Computed values

Within DD-r2SCAN, a defect pair of a cadmium-on-indium substitution and a tin-on-indium substitution in indium phosphide (in its lowest form at each charge) is found to have a lowest eigenvalue of the elastic dipole tensor in charge state 0 (positive for lattice expansion) of -0.2 eV, an intermediate eigenvalue of the elastic dipole tensor in charge state 0 (positive for lattice expansion) of 0.0 eV and a largest eigenvalue of the defect force-dipole tensor at charge 0 (positive when the defect expands the lattice) of 0.0 eV.
Within r²SCAN, a defect pair of a carbon-on-silicon substitution and a zirconium-on-silicon substitution in alpha-quartz silica (in its lowest form at each charge) (remark: the supercell may bias an open shell's anisotropy; not checked against measurements) is found to have a P$_{min}$ (q = +1, E$_F$ at VBM), lowest principal value of the elastic dipole tensor P$_{ij}$ (P > 0 for expansion) of 0.6 eV, a P$_2$ (principal elastic dipole components ordered P$_1$ ≤ P$_2$ ≤ P$_3$, positive = expansive), q = +1, E$_F$ = E$_{VBM}$ of 2.8 eV and a highest principal component of the elastic dipole tensor, P$_{max}$ (charge state +1, Fermi level at the valence band maximum, positive for expansion of the host) of 7.3 eV.
A defect pair of a magnesium-on-hafnium substitution and a magnesium-on-hafnium substitution in monoclinic hafnium oxide in P2$_1$/c, No. 14 (in its lowest form at each charge) was studied in HSE (remark: not checked against measurements), where its P$_{min}$ (q = -2, E$_F$ at VBM), lowest principal value of the elastic dipole tensor P$_{ij}$ (P > 0 for expansion) equals -8.1 eV, its P$_2$ (principal elastic dipole components ordered P$_1$ ≤ P$_2$ ≤ P$_3$, positive = expansive), q = -2, E$_F$ = E$_{VBM}$ equals -3.4 eV and its highest principal component of the elastic dipole tensor, P$_{max}$ (charge state -2, Fermi level at the valence band maximum, positive for expansion of the host) equals 8.1 eV.
Within r²SCAN, a defect pair of a lithium-on-magnesium substitution and a titanium-on-magnesium substitution in magnesium oxide (in its lowest form at each charge) (remark: not checked against measurements) is found to have a P$_{min}$ (q = +1, E$_F$ at VBM), lowest principal value of the elastic dipole tensor P$_{ij}$ (P > 0 for expansion) of -0.6 eV, a P$_2$ (principal elastic dipole components ordered P$_1$ ≤ P$_2$ ≤ P$_3$, positive = expansive), q = +1, E$_F$ = E$_{VBM}$ of 0.2 eV and a highest principal component of the elastic dipole tensor, P$_{max}$ (charge state +1, Fermi level at the valence band maximum, positive for expansion of the host) of 0.7 eV.
A defect pair of a zirconium-on-lanthanum substitution and the oxygen self-interstitial in hexagonal lanthanum oxide in P-3m1, No. 164 (in its lowest form at each charge) was studied in r²SCAN (remark: not checked against measurements), where its P$_{min}$ (q = +1, E$_F$ at VBM), lowest principal value of the elastic dipole tensor P$_{ij}$ (P > 0 for expansion) equals -4.1 eV, its P$_2$ (principal elastic dipole components ordered P$_1$ ≤ P$_2$ ≤ P$_3$, positive = expansive), q = +1, E$_F$ = E$_{VBM}$ equals -1.1 eV and its highest principal component of the elastic dipole tensor, P$_{max}$ (charge state +1, Fermi level at the valence band maximum, positive for expansion of the host) equals 8.4 eV.
Within r²SCAN, a defect pair of a nitrogen-on-oxygen substitution and a tungsten-on-hafnium substitution in HZO in Pc, No. 7 (an ordered alloy, in its lowest form at each charge) (remark: the supercell may bias an open shell's anisotropy; not checked against measurements) is found to have a lowest eigenvalue of the elastic dipole tensor in charge state 0 (positive for lattice expansion) of -1.5 eV, an intermediate eigenvalue of the elastic dipole tensor in charge state 0 (positive for lattice expansion) of 1.4 eV and a largest eigenvalue of the defect force-dipole tensor at charge 0 (positive when the defect expands the lattice) of 7.0 eV.
A defect pair of a substitutional tellurium dopant and a substitutional tellurium dopant in silicon (in its lowest form at each charge) was studied in r²SCAN, where its P$_{min}$ (q = +2, E$_F$ at VBM), lowest principal value of the elastic dipole tensor P$_{ij}$ (P > 0 for expansion) equals 14.0 eV, its P$_2$ (principal elastic dipole components ordered P$_1$ ≤ P$_2$ ≤ P$_3$, positive = expansive), q = +2, E$_F$ = E$_{VBM}$ equals 14.0 eV and its highest principal component of the elastic dipole tensor, P$_{max}$ (charge state +2, Fermi level at the valence band maximum, positive for expansion of the host) equals 20.9 eV.
Interstitial Sb in wurtzite BeO in P63mc (in the lowest form on its migration path) was studied in HSE (remark: a rival form or path lies close; not checked against measurements), where its P$_{min}$ (q = -1, E$_F$ at VBM), lowest principal value of the elastic dipole tensor P$_{ij}$ (P > 0 for expansion) equals 38.2 eV, its P$_2$ (principal elastic dipole components ordered P$_1$ ≤ P$_2$ ≤ P$_3$, positive = expansive), q = -1, E$_F$ = E$_{VBM}$ equals 48.0 eV and its highest principal component of the elastic dipole tensor, P$_{max}$ (charge state -1, Fermi level at the valence band maximum, positive for expansion of the host) equals 67.6 eV.
A platinum-on-tin substitution in rutile tin dioxide in P4$_2$/mnm, No. 136 (in its lowest form at each charge) was studied in HSE (remark: the supercell may bias an open shell's anisotropy; not checked against measurements), where its P$_{min}$ (q = +1, E$_F$ at VBM), lowest principal value of the elastic dipole tensor P$_{ij}$ (P > 0 for expansion) equals -8.6 eV, its P$_2$ (principal elastic dipole components ordered P$_1$ ≤ P$_2$ ≤ P$_3$, positive = expansive), q = +1, E$_F$ = E$_{VBM}$ equals -5.2 eV and its highest principal component of the elastic dipole tensor, P$_{max}$ (charge state +1, Fermi level at the valence band maximum, positive for expansion of the host) equals -3.8 eV.
Within r²SCAN, a defect pair of a fluorine-on-oxygen substitution and a titanium-on-zirconium substitution in monoclinic zirconia (in its lowest form at each charge) (remark: the supercell may bias an open shell's anisotropy; not checked against measurements) is found to have a P$_{min}$ (q = -1, E$_F$ at VBM), lowest principal value of the elastic dipole tensor P$_{ij}$ (P > 0 for expansion) of -3.0 eV, a P$_2$ (principal elastic dipole components ordered P$_1$ ≤ P$_2$ ≤ P$_3$, positive = expansive), q = -1, E$_F$ = E$_{VBM}$ of -2.6 eV and a highest principal component of the elastic dipole tensor, P$_{max}$ (charge state -1, Fermi level at the valence band maximum, positive for expansion of the host) of 3.9 eV.
Within HSE, a defect pair of a hafnium-on-gallium substitution and a nitrogen-on-oxygen substitution in β-gallium oxide (in its lowest form at each charge) (remark: the pair may not be bound; the supercell may bias an open shell's anisotropy; not checked against measurements) is found to have a P$_{min}$ (q = +1, E$_F$ at VBM), lowest principal value of the elastic dipole tensor P$_{ij}$ (P > 0 for expansion) of 8.0 eV, a P$_2$ (principal elastic dipole components ordered P$_1$ ≤ P$_2$ ≤ P$_3$, positive = expansive), q = +1, E$_F$ = E$_{VBM}$ of 12.2 eV and a highest principal component of the elastic dipole tensor, P$_{max}$ (charge state +1, Fermi level at the valence band maximum, positive for expansion of the host) of 13.9 eV.
Within HSE, a defect pair of a nitrogen-on-oxygen substitution and the zinc self-interstitial in zinc oxide (in its lowest form at each charge) (remark: not checked against measurements) is found to have a P$_{min}$ (q = +1, E$_F$ at VBM), lowest principal value of the elastic dipole tensor P$_{ij}$ (P > 0 for expansion) of 10.0 eV, a P$_2$ (principal elastic dipole components ordered P$_1$ ≤ P$_2$ ≤ P$_3$, positive = expansive), q = +1, E$_F$ = E$_{VBM}$ of 13.0 eV and a highest principal component of the elastic dipole tensor, P$_{max}$ (charge state +1, Fermi level at the valence band maximum, positive for expansion of the host) of 14.0 eV.
A defect pair of a boron-on-gallium substitution and a manganese-on-gallium substitution in gallium nitride (in its lowest form at each charge) was studied in HSE (remark: not checked against measurements), where its P$_{min}$ (q = +1, E$_F$ at VBM), lowest principal value of the elastic dipole tensor P$_{ij}$ (P > 0 for expansion) equals -21.4 eV, its P$_2$ (principal elastic dipole components ordered P$_1$ ≤ P$_2$ ≤ P$_3$, positive = expansive), q = +1, E$_F$ = E$_{VBM}$ equals -18.5 eV and its highest principal component of the elastic dipole tensor, P$_{max}$ (charge state +1, Fermi level at the valence band maximum, positive for expansion of the host) equals -11.5 eV.
Within DD-r2SCAN, a defect pair of a nitrogen-on-oxygen substitution and a nitrogen-on-oxygen substitution in rutile germanium dioxide (in its lowest form at each charge) (remark: the supercell may bias an open shell's anisotropy; not checked against measurements) is found to have a P$_{min}$ (q = -1, E$_F$ at VBM), lowest principal value of the elastic dipole tensor P$_{ij}$ (P > 0 for expansion) of 5.2 eV, a P$_2$ (principal elastic dipole components ordered P$_1$ ≤ P$_2$ ≤ P$_3$, positive = expansive), q = -1, E$_F$ = E$_{VBM}$ of 9.3 eV and a highest principal component of the elastic dipole tensor, P$_{max}$ (charge state -1, Fermi level at the valence band maximum, positive for expansion of the host) of 11.2 eV.
Within r²SCAN, a defect pair of a boron-on-carbon substitution and a beryllium-on-silicon substitution in 4H-silicon carbide (in its lowest form at each charge) (remark: the pair may not be bound; not checked against measurements) is found to have a P$_{min}$ (q = -3, E$_F$ at VBM), lowest principal value of the elastic dipole tensor P$_{ij}$ (P > 0 for expansion) of 2.6 eV, a P$_2$ (principal elastic dipole components ordered P$_1$ ≤ P$_2$ ≤ P$_3$, positive = expansive), q = -3, E$_F$ = E$_{VBM}$ of 2.9 eV and a highest principal component of the elastic dipole tensor, P$_{max}$ (charge state -3, Fermi level at the valence band maximum, positive for expansion of the host) of 14.7 eV.
A defect pair of a sulfur-on-nitrogen substitution and a zinc-on-aluminum substitution in aluminum nitride (in its lowest form at each charge) was studied in HSE (remark: not checked against measurements), where its lowest eigenvalue of the elastic dipole tensor in charge state 0 (positive for lattice expansion) equals 18.6 eV, its intermediate eigenvalue of the elastic dipole tensor in charge state 0 (positive for lattice expansion) equals 20.1 eV and its largest eigenvalue of the defect force-dipole tensor at charge 0 (positive when the defect expands the lattice) equals 20.3 eV.